Computed values

[PBEsol on r2SCAN+rVV10 geometries] free-standing (100) slab of polar orthorhombic (Pca21) Hf0.5Zr0.5O2 with 6 cation layers, c as polar axis, alternating Hf and Zr planes, 1×2 cell, no passivation, 1 Ca for Hf with 1 O vacancy per cell of 51 Å², dopants in the top cation layer at the face lower in vacuum level before doping (remark: not checked against measurements): solution energy per Ca, taking up rock-salt CaO and giving off monoclinic HfO2 = -0.276 eV per Ca, vacuum-level offset relative to its undoped value (high-E_vac face minus low-E_vac face, labelled prior to doping) = 0.67 eV
[r2SCAN ΔSCF on r2SCAN+rVV10 geometries] hydroxylated hexagonal La2O3(0001), with 10.0 OH per nm², O atom (in CH4AlO; bonded to H and Al, and to La of the surface; accepting 2 H bonds from O) of the adsorbed product of the step O-AlMe2* + H2O → O-AlMe(OH)* + CH4 (earlier: AlMe3 monomer binds at O-H and loses Me as CH4), coverage 0.83 per nm² (remark: its lab check passed, but had no case like this; one of several forms of this termination; the surface is metastable, as it has a lower form; the substrate's O line converged slowly; the product may have lower forms; a little less sure, as it converged slowly): O 1s BE shift from the substrate signal = 3.83 eV, O 1s XPS shift due to final-state effects, measured from the substrate's own peak = 2.03 eV
[transition-state theory with Eckart tunneling on ωB97M-V//ωB97X-D3(BJ)] the gas-phase ligand exchange HfHF3 + SiH4 → HfH2F2 + SiH3F (remark: not checked against measurements): decadic logarithm of the reaction rate constant in cm³ per molecule per second at 100 °C in the high-pressure limit = -27.3, decadic logarithm of the reaction rate constant in cm³ per molecule per second at 200 °C in the high-pressure limit = -24.4, decadic logarithm of the reaction rate constant in cm³ per molecule per second at 300 °C in the high-pressure limit = -22.4, decadic logarithm of the reaction rate constant in cm³ per molecule per second at 400 °C in the high-pressure limit = -21.0
[RPBE//rev-vdW-DF2] SiI/NiSi2(111) (Si-terminated, Si precoverage 15.6 nm⁻²), slab cell with a surface area of 1.15 nm² (remark: the same calculation in rev-vdW-DF2 missed its lab check on clean surfaces; the surface itself rearranges): formation energy w.r.t. SiH4(g) + HI(g) + H2(g) = -0.17 eV, adsorption energy penalty vs. the clean surface (positive = weaker binding) = 0.39 eV
[harmonic transition-state theory on r2SCAN+rVV10//rev-vdW-DF2] reaction Ru(C6H6)(tmm)* → Ru(cyclo[CCHCHCHCHCH])(tmm)* + H* on Ru(0001), tmm: trimethylenemethane (remark: the same calculation in rev-vdW-DF2 missed its lab check on barriers; an adsorbate's ring lies on the surface, and has nearly left its metal): common logarithm of the rate constant of the back reaction in s⁻¹ per site, at 300 °C and unit coverages = -24.2
[r2SCAN on r2SCAN+rVV10 geometries] bare amorphous Al2O3, O atom (bonded to C, and to Al of the surface) of intact adsorbed acetic acid, coverage 0.90 per nm² (remark: one small patch, and a learned potential made the glass; at best metastable, as a reacted form is lower): O Bader charge (ground state) = -1.34 e, final-state partial charge on O from Bader analysis, including the charge of the core hole = -0.77 e, extra electrons in the adsorbate's Bader volumes with the core hole relative to the ground state (overestimate of charge transfer) = 0.13
[r2SCAN+rVV10] OH/H-terminated Si(100)-(2×1) (one of each per dimer, all OH on the same side of the dimer row), reaction O-H* + Zr(NMe2)4 → O-Zr(NMe2)3* + HNMe2 (first ligand exchange), A_cell = 1.18 nm² (remark: this method missed its lab check on barriers; no saddle was found; other bonds change too; the barrier from the intact adsorbed state is unknown): effective barrier with desorption included (largest climb from any state to a later one along the reaction path) = 1.27 eV
[CCSD(T) with measured sublimation enthalpies and rev-vdW-DF2's formation energy of the solid] reaction TiCpCl3(g) + 7/6 Si3H8(g) → TiSi2(s) + 3/2 SiCl2(g) + 5/2 C2H4(g) + 13/6 H2(g): ΔH_298K for the reaction = 1.92 eV
[HSE06 + one-dimensional multiphonon theory] zinc monoxide, vacancy-Na pair (V_O–Na_Zn), total magnetic moment 0 μB for q = +1 and 1 μB for q = 0 (remark: one charge is never the lowest (negative U); from an extrapolated curve; other routes probably dominate; such values missed their lab check badly, and real capture can be far faster): direct multiphonon electron capture cross-section at 300 K, charge state +1 = 3.4e-15 cm², direct multiphonon electron capture cross-section at 150 K, charge state +1 = 3e-17 cm², direct multiphonon electron capture cross-section at 450 K, charge state +1 = 1.7e-14 cm², electron capture coefficient C_n at 300 K by direct multiphonon capture, initial charge state +1 = 8e-08 cm³/s, local Arrhenius activation energy of the electron-capture cross-section σ_n at about 300 K, trap charge +1 before capture = 0.13 eV
[HSE06 ΔSCF on r2SCAN+rVV10 geometries] (OH + H)/AlN(10-10) (one Al-OH bond per top Al, one N-H bond per top N), surface O atom (bonded to H and Al, and to Si of the adsorbate; donating an H bond to O; level with the adsorbate-free surface's top heavy atom; one of 2 alike) beside intact adsorbed SiCl4, 1.08 nm⁻² coverage (remark: its lab check passed, but had no case like this; the surface is metastable, as it has a lower form; at best metastable, as a reacted form is lower): binding energy E_b of the oxygen 1s level with respect to the vacuum level of the surface without adsorbates (calibrated to one measured line) = 537.62 eV
[PBEsol (partly with r2SCAN force constants) + T-matrix and Boltzmann transport] β-Si3N4 (space group P63/m), interstitial C, charge -2, no free-carrier scattering, 1e20 defects/cm³, 300 K, relaxation-time approximation (remark: the same calculation in r2SCAN missed its lab check on dopants that give free carriers; the defect's scattering is probably a little low; this method makes the pure crystal's conductivity far too high): frequency up to which the spectral thermal conductivity integrates to 50% of κ_lat = 3.3 THz, phonon MFP Λ at κ_cum/κ_L = 50% = 230 nm
[r2SCAN molecular dynamics] α-quartz SiO2(0001) with a geminal silanol density of 9.7 nm⁻², one impact of a neutral 25 eV Ar atom, incident along the normal, aimed at a point 0.1 Å from the highest Si atom, on a line that passes 1.36 Å from O at the top and 1.42 Å from O 0.2 Å below the top, slab at 0 K, depths below the host's highest atom, negative above it (remark: one trajectory, not a mean): r(projectile–nearest atom) at t = 60.6 fs = 2.36 Å, r(projectile–nearest atom) at t = 84.6 fs = 2.60 Å, r(projectile–nearest atom) at t = 108.6 fs = 2.60 Å, r(projectile–nearest atom) at t = 132.6 fs = 2.86 Å, r(projectile–nearest atom) at t = 156.2 fs = 3.33 Å